Computed values

[DFT-r2SCAN] wurtzite AlN (space group P6_3mc, hexagonal), V_{N}-H_{i} complex, charge -2, atom: Al with 3 N at 1.92 to 1.97 Å, 1.9 Å from the defect (remark: the vacancy's electrons may be shared out unevenly): Al Bader charge q (ground state) = 1.18 e, defect-induced change in the Bader charge on aluminum = -1.22 e
[rev-vdW-DF2] reaction TiNI* + H* → TiN* + HI* on N/Ti-terminated TiN(100) (remark: this method puts whole depositions too far uphill): ΔE_r (each adsorbed species calculated separately) = 2.19 eV
[one-shot HSE06 on r²SCAN+rVV10 orbitals and geometries] free-standing (100) film of 6 cation layers cut from body-centred tetragonal (P42/mnm) ZnO, indexed with a = 5.5 Å, b = 5.5 Å, c = 3.3 Å, no adsorbates (remark: not checked against measurements; the k-mesh can miss a band edge): E_vac − E_VBM averaged over both surfaces = 6.95 eV, E_ea averaged over the two sides = 4.33 eV, calculated band gap E_g (counting any surface states) = 2.61 eV
[transition-state theory on HSE06-D3(BJ)//r²SCAN+rVV10] native oxide of molybdenum, modeled as amorphous MoO3 with 4.1 OH per nm², reaction O-H* + MoO2Cl2 → O-MoO2Cl* + HCl at a full inhibitor layer of butanethiol (bound by BuSH + OH* → C4H9S* + H2O; 4.1 per nm²), less one molecule per cell,, in-plane cell area 1.46 nm², pressure of the gas 10 Pa (remark: not checked against measurements; one patch of a glass that a learned potential made; with estimated vibrations): Arrhenius activation energy of the reaction from the adsorbed state at 400 °C = 0.96 eV, decadic logarithm of the rate coefficient in s⁻¹ for reaction out of the adsorbed state at 400 °C = 6.0, log10 of the back-reaction rate constant in s⁻¹ at 400 °C = 12.8, log10 of the reaction probability at 400 °C = -3.9
[r²SCAN-D4//ωB97X-D3(BJ)] the gas-phase dissociative ionization e⁻ + MoO2Cl(OH) → MoO2(OH) + Cl⁺ + 2 e⁻ (remark: not checked against measurements): thermodynamic threshold (T = 0 K) = 17.47 eV
[RPBE ΔSCF on r²SCAN+rVV10 geometries] bare RuAl(110) surface, O atom (in CO; bonded to C) of reacted Mo(CO)6 (split into C5MoO5 (on Al and Ru) and CO (on Al and Ru)), 1.00 nm⁻² coverage (remark: not checked against measurements; other products may be lower): core-level shift (CLS) of O 1s, after addition of the surface's pre-adsorption work function, with respect to O bound to C in the free hexacarbonylmolybdenum(0) molecule = -4.24 eV
[PBE0-D3(BJ)/SMD//B3LYP-D4] HF2⁻-induced splitting of the Si–N bond of the water-solvated silicon nitride cluster Si(NH2)3-NHSi(OH)3, microsolvated by 3 extra waters, 1 mol/L etchant, associative route (remark: this method missed its lab check; probably overstates the barrier, as another protonated group would leave first; ωB97M-V's Si-N barriers are far below those from measured etch rates): activation free energy at 25 °C (largest rise from the reactants or any earlier minimum) = 40.9 kJ mol⁻¹, per-bond log10 TST rate (rate in s⁻¹) for 1 M etchant at T = 25 °C = 5.6
[PBEsol ΔSCF on r²SCAN geometries] amorphous Al2O3 between TaN(001) electrodes with 4.8 more O per nm², Ta atom (bonded to 1 O at 1.81 Å and 4 N at 2.10 to 2.25 Å; 0.5 Å outside the electrode's outer plane) in a stack (remark: atoms' shifts narrowly missed their lab check; one small model of the interface; the stack has a lower, rebuilt form): Ta 4f BE shift vs. TaF5(g) (solid from E_F, gas from E_vac) = -10.29 eV, Ta 4f core-level shift relative to the mean binding energy inside the electrode = 0.99 eV, initial-state shift ΔE_B of the Ta 4f level relative to its mean in the interior of the electrode = 0.83 eV, final-state component of the Ta 4f CLS (vs. mean line in the electrode interior) = 0.16 eV
[scalar-relativistic r²SCAN] isolated system of one neutral arsenic atom and one neutral iridium atom, lowest state identified, spin-unrestricted SCF: net number of unpaired spins at a separation of 0.8 Å = 2, net number of unpaired spins at a separation of 0.9 Å = 2, net number of unpaired spins at a separation of 1 Å = 2, net number of unpaired spins at a separation of 1.1 Å = 2, net number of unpaired spins at a separation of 1.2 Å = 0.00, net number of unpaired spins at a separation of 1.3 Å = 0.00
[r²SCAN-D4//ωB97X-D3(BJ)] gas-phase dissociative electron attachment e⁻ + InMe2(SiH3) → InMe2⁻ + SiH3 (remark: not checked against measurements): thermodynamic threshold (T = 0 K) = 1.29 eV
[RPBE//rev-vdW-DF2] CH3C(O)CHC(CH2)O(ads) → CH2C(O)CHC(CH2)O(ads) + H(ads) on the Ru(0001) surface (remark: not checked against measurements): ΔE_r (each adsorbed species calculated separately) = -0.47 eV
[RPBE//r²SCAN+rVV10] initially bare Ag(111), after adsorbing 3.5 I per nm², 0.86 nm² cell (remark: r2SCAN+rVV10 missed its lab check on level shifts): electronic work function = 4.73 eV, modification-induced work function change, ΔΦ = 0.47 eV
[r²SCAN+rVV10] tetragonal Hf0.5Zr0.5O2 in P42/nmc with Mg at 3.12% of the cation sites, compensating O vacancies at 1.56% and non-compensating O vacancies at 3.12% of the O sites, σ = 0, single SQS configuration, Zr16Hf15MgO61 (remark: the tetragonal cell is distorted, and is tetragonal only on average; the cell is held, and may deform if free): mean Z* of Mg = 2.32 e, mean Z* of Hf = 5.25 e, mean Z* of Zr = 5.11 e, mean Z* of O = -2.67 e
[r²SCAN+rVV10] Nd-doped tetragonal (P42/nmc) HfO2 with Nd on 6.25% of cation sites and compensating vacancies on 1.56% of O sites, in-plane lattice fixed to the polar phase's (111) plane at +2% biaxial strain, most stable orientation of this phase, one Hf30Nd2O63 special quasirandom structure (remark: the tetragonal cell is distorted, and is tetragonal only on average): Q_Bader(Nd), mean = 2.22 e, Q_Bader(Hf), mean = 2.73 e, Q_Bader(O), mean = -1.37 e
[DFT-r2SCAN] a-InGaZnO4 (cooling rate 3 K/ps), Ga atom (bonded to 4 O; 3.78 Å from the defect) at interstitial H (charge -1; as a hydroxyl; nearest metals Ga at 2.3 Å, Ga at 2.5 Å, In at 2.7 Å, In at 2.9 Å and Ga at 2.9 Å) (remark: not checked against measurements; a learned potential made the glass; it may ionize in a larger cell; metals trap two of the electrons, and in HSE06 such forms are almost never as stable as charge +1; includes a lasting rearrangement of the glass; without the cell's charged background, about 0.2 eV higher per unit of positive charge; with the core hole its sign may differ): Ga 1s BE shift (initial state only) vs. mean Ga BE of the defect-free film = 0.13 eV, initial-state Ga 1s core-level shift (CLS) from the same atom's binding energy in the pristine structure = -0.10 eV
[r²SCAN with semicore states] amorphous In-Ga-Zn oxide (In:Ga:Zn = 2:1:2), Zn atom (bonded to 4 O at 1.91 to 1.99 Å), defect-free, quenched sample 1 (remark: such values missed their lab check; a learned potential made the glass): ⁶⁷Zn quadrupolar coupling constant C_Q = -10.3 MHz